DFT results

When LuCrO3 (Pnma) (element: Cr) is calculated with PBEsol+U+V (U and V by linear response), the PBEsol+U+V max. site moment is 2.45 μB.
When Rb2MnF5 (P4/mmm) (element: Mn) is calculated with PBEsol+U+V (U and V by linear response), the PBEsol+U+V max. site moment is 3.23 μB.
When K2CoPdF6 (P-1) (element: Pd) is calculated with PBEsol+U+V (U and V by linear response), the PBEsol+U+V max. site moment is 2.59 μB.
When LiNi2FeO4 (P4/mmm) (element: Fe) is calculated with PBEsol+U+V (U and V by linear response), the PBEsol+U+V max. site moment is 3.91 μB.
We ran PBEsol+U+V (U and V by linear response) on MnH2P2O5 (C2) and found that its PBEsol+U+V max. site moment is 4.08 μB.
When Cs3Co2O5 (Pm) (element: Co) is calculated with PBEsol+U+V (U and V by linear response), the PBEsol+U+V max. site moment is 2.82 μB.
We ran PBEsol+U+V (U and V by linear response) on KNiO2 (Ima2) (element: Ni) and found that its PBEsol+U+V max. site moment is 1.78 μB.
When Co3CrI8 (Cc) (element: Cr) is calculated with PBEsol+U+V (U and V by linear response), the PBEsol+U+V max. site moment is 3.77 μB.
We ran PBEsol+U+V (U and V by linear response) on Mn2CrF6 (P42/mnm) (element: Cr) and found that its PBEsol+U+V max. site moment is 4.20 μB.
When O3-type sodium ferrite (element: Fe) is calculated with PBEsol+U+V (U and V by linear response), the PBEsol+U+V max. site moment is 3.97 μB.
When Fe(BF4)F (P4/n) is calculated with PBEsol+U+V (U and V by linear response), the PBEsol+U+V max. site moment is 3.36 μB.
When CaNiO2 (Fd-3m) (element: Ni) is calculated with PBEsol+U+V (U and V by linear response), the PBEsol+U+V max. site moment is 1.70 μB.
When FeS2O6F2 (P-1) is calculated with PBEsol+U+V (U and V by linear response), the PBEsol+U+V max. site moment is 3.50 μB.
We ran PBEsol+U+V (U and V by linear response) on Rb2NiMnCl6 (P4/mmm) (element: Ni) and found that its PBEsol+U+V max. site moment is 4.43 μB.
We ran PBEsol+U+V (U and V by linear response) on Rb2CoFeO4 (Pc) (element: Co) and found that its PBEsol+U+V max. site moment is 3.57 μB.
We ran PBEsol+U+V (U and V by linear response) on iridium diphosphide (P21/c) (element: Ir) and found that its PBEsol+U+V max. site moment is 0.00 μB.
We ran PBEsol+U+V (U and V by linear response) on CoMnF6 (R-3) (element: Co) and found that its PBEsol+U+V max. site moment is 2.63 μB.
We ran PBEsol+U+V (U and V by linear response) on Li3Co2Fe2O8 (C2/m) (element: Fe) and found that its PBEsol+U+V max. site moment is 3.91 μB.
We ran PBEsol+U+V (U and V by linear response) on NaMnAs (P4/nmm) (element: Mn) and found that its PBEsol+U+V max. site moment is 4.27 μB.
We ran PBEsol+U+V (U and V by linear response) on Ca5Mn2O7 (P-1) (element: Mn) and found that its PBEsol+U+V max. site moment is 4.32 μB.
When AgCoCrS3 (P3m1) (element: Co) is calculated with PBEsol+U+V (U and V by linear response), the PBEsol+U+V max. site moment is 3.07 μB.
When CoMnPdF6 (P312) (element: Pd) is calculated with PBEsol+U+V (U and V by linear response), the PBEsol+U+V max. site moment is 4.21 μB.
We ran PBEsol+U+V (U and V by linear response) on CoCrF6 (P-1) (element: Co) and found that its PBEsol+U+V max. site moment is 3.10 μB.
When RbAgMn3Se4 (P2) (element: Mn) is calculated with PBEsol+U+V (U and V by linear response), the PBEsol+U+V max. site moment is 4.40 μB.
When Li3V2O5 (P-1) (element: V) is calculated with PBEsol+U+V (U and V by linear response), the PBEsol+U+V max. site moment is 1.49 μB.
When MgCoFe4O8 (F-43m) (element: Fe) is calculated with PBEsol+U+V (U and V by linear response), the PBEsol+U+V max. site moment is 3.96 μB.
We ran PBEsol+U+V (U and V by linear response) on V3O4 (I41md) (element: V) and found that its PBEsol+U+V max. site moment is 1.89 μB.
When Co3As2O6 (I-43m) (element: Co) is calculated with PBEsol+U+V (U and V by linear response), the PBEsol+U+V max. site moment is 2.50 μB.
We ran PBEsol+U+V (U and V by linear response) on CoSiF6 (R-3) and found that its PBEsol+U+V max. site moment is 2.66 μB.
We ran PBEsol+U+V (U and V by linear response) on KLaTc2O6 (Pmma) (element: Tc) and found that its PBEsol+U+V max. site moment is 1.51 μB.
We ran PBEsol+U+V (U and V by linear response) on CsCoAlF6 (C2/m) (element: Co) and found that its PBEsol+U+V max. site moment is 2.61 μB.
When lithium manganese(III) oxide (Cm) (element: Mn) is calculated with PBEsol+U+V (U and V by linear response), the PBEsol+U+V max. site moment is 3.32 μB.